First-principles data

At the r2SCAN meta-GGA level, a BaSi/a-HfO₂ stack (remark: a learned potential made the glass) shows a work function of the separated electrode of 2.311 eV and a rigid work of separation of 1.995 J m⁻². At the r2SCAN meta-GGA level, an Al₃Hf/a-ZrO₂ stack (remark: a learned potential made the glass) shows a work function of the separated electrode of 4.033 eV and a rigid work of separation of 2.224 J m⁻². According to r2SCAN meta-GGA, a crystalline Cu/a-ZrO₂ stack, with 2 interfacial O atoms per nm² (remark: a learned potential made the glass) has a work function of the separated electrode of 5.913 eV and a rigid work of separation of 2.299 J m⁻². At the r2SCAN meta-GGA level, a crystalline Os₃Ti/a-HfO₂ stack, with 4.5 interfacial O atoms per nm² (remark: a learned potential made the glass) shows a work function of the separated electrode of 4.949 eV and a rigid work of separation of 3.015 J m⁻². At the r2SCAN meta-GGA level, a Nb₃Ta/a-Al₂O₃ stack (remark: a learned potential made the glass) shows a work function of the separated electrode of 3.773 eV and a rigid work of separation of 2.799 J m⁻². According to r2SCAN meta-GGA, a crystalline MoRu/a-Al₂O₃ stack (remark: a learned potential made the glass) has a work function of the separated electrode of 4.565 eV and a rigid work of separation of 2.143 J m⁻². According to r2SCAN meta-GGA, a largely disordered PbTi/a-ZrO₂ stack (remark: a learned potential made the glass) has a work function of the separated electrode of 3.566 eV and a rigid work of separation of 2.533 J m⁻². According to r2SCAN meta-GGA, a crystalline Mo₃VN₄/a-ZrO₂ stack, with 4.5 interfacial O atoms per nm² (remark: a learned potential made the glass) has a work function of the separated electrode of 5.849 eV.